Computed values

Crystal  Symmetry  System  Method  Remark  Result
H interstitial in amorphous In-Ga-Zn-O (In:Ga:Zn = 4:1:1)  -  number of atoms: 174, sample index: 6, Fermi level: CBM, reference: ½H2  HISS  a learned potential made the glass; the activation energy is too high, to judge by measurements  ΔEf(min) + ΔEm(long-range) for charge state +1 0.24 eV
Mo at the symmetric Σ11 (113)[1-10] tilt GB in face-centered cubic Rh  -  substituted for Rh, areal solute concentration 8.35 atoms/nm²  r2SCAN + Landauer transport  this method missed its lab check on pure metals' clean boundaries; the solute hardly binds there; the solute's site lies off the boundary plane; may not be converged  solute contribution to the specific grain boundary resistance 0.299 fΩ m²; resistance–area product (RA) 0.493 fΩ m²; electron reflection coefficient R (mean) 53.7 %; Landauer conductance per unit area 1.090 ×10¹⁵ S/m²
rutile GeO2  P42/mnm  As on Ge's site next to N on O's site, charge +1, spin 1/2, about Cs symmetry, nucleus: Ge with 5 O at 1.85 to 1.94 Å and 1 N at 1.93 Å, 1.93 Å from the atom with the most spin  r2SCAN on HSE06 geometries  the isotropic part lacks core polarization  isotropic component of the germanium-73 hyperfine tensor 16.4 MHz; anisotropic ⁷³Ge hyperfine coupling constant b (A∥ = a + 2b) 0.53 MHz
amorphous In-Ga-O with In:Ga = 3:1  -  O atom (bonded to 3 In at 2.05 to 2.13 Å), quenched structure 6, no defects  r2SCAN with semicore states  such values missed their lab check; a learned potential made the glass  ¹⁷O QCC (C_Q) 4.74 MHz
alpha-quartz SiO2  -  As-C pair (As(Si)–C(O)), total magnetic moment 2 μB for q = +3 and 1 μB for q = +2, metastable configuration at q = +2  HSE06  it has rearranged away from the named sites; one charge is never the lowest (negative U); the same atoms are lower as another defect; the spin is unsure; the pair isn't bound at some charges; an unsure charge correction  generalised configuration coordinate offset ΔQ between the +3 and +2 charge states 3.77 amu^½ Å; max. atomic displacement, +3/+2 0.37 angstrom
gas-phase abstraction Mo((CH3)3CN)2(N(CH3)2)2 + CH3 → Mo((CH3)3CN)2(CH3NCH2)(N(CH3)2) + CH4  -  -  PW6B95-D3(BJ)//ωB97X-D3(BJ)  the same calculation in ωB97M-V missed its lab check on transition metals' reaction enthalpies  ΔH of reaction at 298 K -79.7 kJ mol⁻¹
Ge at the Σ13 (320)[001] symmetric tilt grain boundary in fcc Cu  -  solute coverage of one atom per 0.69 nm²  r2SCAN  this method missed its lab check  lowest segregation energy, referenced to a substitutional site in bulk Cu (negative values favour segregation) -0.26 eV
clean m-HfO2(-111)  -  surface O atom (bonded to 2 Hf, and to Sn of the adsorbate; 0.1 Å above the adsorbate-free surface's top heavy atom) beside intact adsorbed Sn(NMe2)4, at a coverage of 0.76/nm²  HSE06 ΔSCF on r2SCAN+rVV10 geometries  its lab check passed, but had no case like this  O 1s core-level binding energy (CLBE, from the surface's pre-adsorption vacuum level, aligned to one measured peak) 534.69 eV; O 1s binding energy shift relative to the substrate peak -0.80 eV
MgZn3Se4  P-43m  Ta on Zn's site, an ordered alloy  DD-RSH-CAM  spin-orbit coupling matters here, and is left out; less sure for a partly filled d or f shell  triple donor level (3+/2+) above Ev 0.71 eV; triple donor level (3+/2+) below Ec 2.66 eV; double donor level (2+/+) above Ev 1.31 eV; double donor level (2+/+) below Ec 2.06 eV; donor level (+/0) above Ev 2.98 eV; donor level (+/0) below Ec 0.39 eV
cubic ordered ZnSe0.25S0.75  P-43m  Si-for-S substitution, alloy with an ordered atomic arrangement  G0W0@r2SCAN + r2SCAN relaxation energies  a charge may not be stable; the host's gap may be too narrow; not converged with the cell's size; not checked against measurements  double donor level (2+/+) above Ev 0.91 eV
amorphous Si4O5N2  -  reaction Si-N + H2 → Si-H + H-N of one molecule with one Si-N bond, at one 1.8 Å bond picked for a low transition state, with the attacked Si bonded to 3 N and 1 O, and the leaving N to 3 Si at angles of 88° and 129° to the bond  rev-vdW-DF2 on r2SCAN+rVV10 geometries  the same calculation in r2SCAN+rVV10 missed its lab check on reaction energies; a learned potential made the glass  reaction energy relative to the gas-phase molecule and the pristine glass (negative = exothermic) 0.22 eV
amorphous Ga-Zn-O with Ga:Zn = 1:1  -  O atom (bonded to 2 Ga and 1 Zn at 1.84 to 2.01 Å), quenched structure 6, no defects  r2SCAN with semicore states  such values missed their lab check; a learned potential made the glass  ¹⁷O QCC (C_Q) 5.69 MHz
non-crystalline Ga2O3  -  O atom (bonded to 3 Ga; to 4 Ga without the defect; 3.97 Å from the defect) at interstitial H (charge +1; as a hydroxyl; nearest metals Ga at 2.4 Å, Ga at 2.5 Å, Ga at 2.7 Å, Ga at 3.0 Å and Ga at 3.5 Å)  HSE06 on r2SCAN geometries  such values missed their lab check; a learned potential made the glass; includes a lasting rearrangement of the glass  ¹⁷O QCC (C_Q) 5.46 MHz
amorphous Si2N2O slab with 1.7 NH2/nm², 3.4 OH/nm² and 3.4 NH/nm² on its surface  -  intact adsorbed Hf(OMe)4, at a coverage of 0.85/nm²  r2SCAN on r2SCAN+rVV10 geometries  one small patch, and a learned potential made the glass; the surface is metastable, as it has a lower form  E_vac(with adsorbate) − E_vac(without adsorbate) -0.37 eV
cubic ordered Mg0.125Zn0.875Se  F-43m  K-for-Mg substitution, alloy with an ordered atomic arrangement  HSE06  -  r_min(K–Se), charge state q = +1 2.89 angstrom; displacement of K from the lattice site in charge state +1 1.16 angstrom; r_min(K–Se), charge state q = 0 2.81 angstrom; displacement of K from the lattice site in charge state 0 0.83 angstrom; r_min(K–Se), charge state q = -1 2.84 angstrom; displacement of K from the lattice site in charge state -1 0.26 angstrom
tetragonal Ta4N3  I4/mmm  Ag-for-Ta substitution, defect rock-salt structure with ordered vacancies, lowest of the crystallographically distinct sites  r2SCAN  not checked against measurements; the ideal crystal is unstable in this method  dissolution energy of Ag with elemental bulk Ag and Ta as reference states 2.71 eV